DFT (r2SCAN) gives ZrMo2 on Ga2AsP (001) an interfacial energy of 0.24 J/m2.

r2SCAN with HSE06 band edges gives the a-Al2O3–Co3Nb interface (remark: a learned potential made the glass; doubtful) a Schottky barrier to the valence band of 3.998 eV.

HSE06 + SOC predicts that the GaAsP (P content 18.75%)/InAlP (In content 12.5%) heterojunction, coherently strained to (001)-oriented In0.125Al0.875P has an Ec(In0.125Al0.875P) - Ec(GaAs0.8125P0.1875) of -0.436 eV, an Ev(GaAs0.8125P0.1875) - Ev(In0.125Al0.875P) of 1.001 eV, a computed Eg(GaAs0.8125P0.1875) of 1.637 eV and a computed Eg(In0.125Al0.875P) of 2.202 eV.

DFT (r2SCAN) predicts that dihafnium silicide on α-Ga2O3 (0001) has an interfacial energy of -4.03 J/m2.

r2SCAN+rVV10 predicts that Pm-3m RbMnF3(100) on I-42d ZnSnAs2(100) has an ideal work of separation (W_sep) of 0.63 J/m2, a shortest nearest-neighbour distance across the interface of 2.11 angstrom and an interfacial dipole shift of 0.33 eV.

r2SCAN+rVV10 with HSE06 band edges predicts that the yttrium orthovanadate (100) (zircon structure)–iron (110) interface has a Schottky barrier to the conduction band of 0.42 eV.

DFT (r2SCAN) predicts that Zr5Ge3 on gallium nitride (0001) has an interfacial energy of 0.55 J/m2.

r2SCAN with HSE06 band edges predicts that the a-ZrO2–crystalline Os3Re interface, with 4.5 interfacial O atoms per nm² (remark: a learned potential made the glass; doubtful) has a Schottky barrier to the valence band of 3.094 eV.

r2SCAN+rVV10 predicts that monolayer SnSe2 on Cu(110) (remark: the sheet didn't stay whole) has a work of separation without relaxation of 3.518 J/m2, a height of the monolayer above the substrate surface of 1.561 angstrom, a contact work function of 4.502 eV and a vacuum level with the sheet relative to that without it of 0.844 eV.

r2SCAN with HSE06 band edges predicts that ErSi on 3C-SiC(001) (remark: this method failed its lab check; 4f levels left out) has a Schottky barrier to the conduction band of 0.60 eV and a Schottky barrier to the valence band of 1.62 eV.

r2SCAN+rVV10 predicts that Pnnm NiSb2(010) on I4/mmm TiH2(101) has an ideal work of separation (W_sep) of 1.15 J/m2, a shortest nearest-neighbour distance across the interface of 2.34 angstrom and a junction contact potential of 0.52 eV.

r2SCAN+rVV10 predicts that the zirconium nitride (100)/ruthenium monosilicide (100) interface has a shortest nearest-neighbour distance across the interface of 2.11 angstrom and an interfacial dipole shift of -2.55 eV.

DFT (r2SCAN) predicts that the a-ZrO2–crystalline Zr3AlC4 interface, with 2 interfacial O atoms per nm² (remark: a learned potential made the glass) has a work function Φ of the detached electrode of 4.482 eV and an ideal work of separation with unrelaxed surfaces of 4.159 J/m2.

DFT (r2SCAN) gives the a-HfSiO4–largely disordered BePb interface, with 7 interfacial O atoms per nm² (remark: a learned potential made the glass; this method failed its lab check) an effective work function of 4.409 eV.

r2SCAN+rVV10 predicts that the cubic zirconia (110)/nickel (110) interface (remark: an idealized interface; this method failed its lab check) has an inverse interface capacitance (electronic response only) of -0.3 m²/F and a frozen-ion interfacial contribution to the equivalent oxide thickness of -0.1 angstrom.

r2SCAN+rVV10 gives the indium arsenide (110)/CdZnTe2 (112) [zincblende (110)] heterojunction (remark: not checked against measurements) an Ev(InAs) - Ev(CdZnTe2) of -0.03 eV and an Ec(InAs) - Ec(CdZnTe2) of -1.12 eV.